Simulation summary

| Compound | Space group | Functional | Result |
|---|---|---|---|
| BaSrMgCl₆ | P3̄1c, no. 163 | r²SCAN+rVV10 | hole effective mass m_h* in the (001) plane 19 m_0; hole eff. mass (c direction) 2.5 m_0 |
| LiBi2PaO6 | P21/c | DFT-r2SCAN | Li–O nearest-neighbor distance 1.92 Å; Bi–O nearest-neighbor distance 2.09 Å; Pa–O nearest-neighbor distance 2.16 Å |
| La3Al2Ge4 | C2/m | DFT-r2SCAN | lightness (L*) 77; a* 2; CIELAB b* (+ yellow, − blue) 2; C*_ab 3 |
| La₄GeSi₃ | Cm, no. 8 | DFT-r2SCAN | average Bader volume of La 25.2 Å3; average Bader volume of Ge 27.6 Å3; average Bader volume of Si 26.8 Å3 |
| CsTl₂CuBr₅ | I422, no. 97 | r²SCAN+U+rVV10 | theoretical E_g (direct) 0.11 eV; theoretical band gap including spin-orbit coupling 0.11 eV |
| ErTmAg2S4 | P2/m | r²SCAN+rVV10 shifted to the HSE06 gap | refractive index along c* at a wavelength of 589 nm 2.62; n (E ∥ b, λ = 589 nm) 2.75; refractive index at 589 nm for light polarized along a 2.75 |
| double perovskite Sr₂ErRuO₆ | - | DFT-r2SCAN | shear modulus 76.4 GPa; elastic modulus (E) 197 GPa; lateral contraction ratio ν 0.29; density 6.64 g/cc; bulk modulus 155 GPa; universal anisotropy index A^U 0.27 |
| YNi4Sn | Cmmm | DFT-r2SCAN | Y 4d electron count per atom (filled states) 2.2; occupied Y 4d band center relative to the Fermi level -2.68 eV; Ni 3d electron count per atom (filled states) 8.9; occupied Ni 3d band center relative to the Fermi level -1.86 eV; Sn 5s electron count per atom (filled states) 1.4; occupied Sn 5s band center relative to the Fermi level -8.63 eV |
| TlFeBr₃ | Pnma, no. 62 | r²SCAN+U+rVV10 | ratio of bulk modulus to shear modulus 2.16; longitudinal wave speed c_L 2.76 km/s; transverse sound velocity 1.47 km/s; Debye sound velocity v_D 1.65 km/s; Debye temperature T_D 162 K; minimum lattice contribution to the thermal conductivity 0.35 W/m-K |
| MgMnIr₂ | P4/mmm, no. 123 | DFT-r2SCAN | mean atomic volume 14.2 Å³/atom |
| Am₃CmZr₄O₁₄ | R3̄m, no. 166 | DFT-r2SCAN | electron effective mass m* 25.00 m_0 |
| CsKMoSe₄ | P2₁/m, no. 11 | r²SCAN+rVV10 | hole effective mass along b 0.53 m_0; effective hole mass along a direction 3° from the a axis 0.98 m_0; hole effective mass at 3° from the c* axis 31 m_0 |